A nitrogen monovacancy (VN) in β-silicon nitride (-2 charge state, spin-1/2, at the N site with 3 Si neighbors at an average distance of 1.74 Å, near-Cs symmetry) was studied in HSE06 hybrid DFT, where its summed spin population Σρ(N) equals 0.29 electrons and its summed spin population Σρ(Si) equals 0.71 electrons.